Calculated properties

| Formula | Symmetry | System | Method | Distance from the Sn atom to its nearest neighbour, Se (charge +2) [Å] | Displacement of the Sn atom from the lattice site (charge +2) [Å] | Distance from the Sn atom to its nearest neighbour, Se (charge +1) [Å] | Displacement of the Sn atom from the lattice site (charge +1) [Å] | Distance from the Sn atom to its nearest neighbour, Se (charge 0) [Å] | Displacement of the Sn atom from the lattice site (charge 0) [Å] |
|---|---|---|---|---|---|---|---|---|---|
| MgZn7Se8 | F-43m | Sn on Zn's site, an ordered alloy, on the 4b site with 4 Se neighbours at a mean 2.47 Å | HSE06 | 2.56 | 0.02 | 2.68 | 0.03 | 2.79 | 0.38 |